Simulation summary

crystal  space group  functional  remark  excess enthalpy over a mechanical mixture of Immm Rb₃AuBr₂ and Immm Cs₃AuBr₂ [meV atom⁻¹]
Cs₅RbAu₂Br₄  C2  HISS+SOC  doubtful: it includes the strain energy of another functional's geometry  1.855
Cs₃Rb₃Au₂Br₄  C2/m  HISS+SOC  doubtful: it includes the strain energy of another functional's geometry  4.078